| formula | symmetry | system | method | remark | formation energy [eV per atom] |
|---|---|---|---|---|---|
| Sc2Ge2Se5 | P-3m1 | - | revPBE | doubtful: it includes the strain energy of another functional's geometry | -0.95 |
| rhombohedral Si6C5Ge | R3 | - | LDA | doubtful: it includes the strain energy of another functional's geometry | 0.04 |
| rhombohedral Ta2Nb3V2C7 | R3m | - | LDA | doubtful: it includes the strain energy of another functional's geometry | -0.61 |
| trigonal ZnHgCdS3 | P3m1 | - | MACE-MPA-0 (machine-learned potential) | - | -0.50 |
| cubic Al2Ru3Eu5 | I213 | - | PBE+U | - | -0.01 |
| AgAuSSe | R3m | - | MACE-MPA-0 (machine-learned potential) | - | 0.11 |
| AuPb4 | Ccce | started as Aea2 | PBEsol | - | -0.03 |
| orthorhombic BaBC7 | Amm2 | - | PBE | - | -0.22 |
| rhombohedral Al2GaInS6 | R3 | - | PBE | - | -0.77 |
| SnGe2SiO8 | Immm | - | r2SCAN | - | -2.02 |
| trigonal Sn3S2Te | P-3m1 | - | PBEsol | doubtful: it includes the strain energy of another functional's geometry | -0.37 |
| monoclinic AlGa3N3P | Cm | - | PET-MAD-S 1.6 (machine-learned potential) | - | -0.60 |
| trigonal TaWSe2Te2 | P3m1 | - | r2SCAN+rVV10 | doubtful: it includes the strain energy of another functional's geometry | -0.45 |
| trigonal InAuTe2 | P3m1 | - | r2SCAN | doubtful: it includes the strain energy of another functional's geometry | -0.25 |
| tetragonal BiFe2KAs | I4mm | - | WC | - | -0.03 |
| rhombohedral AlGaMg3O6 | R3m | - | r2SCAN | - | -2.70 |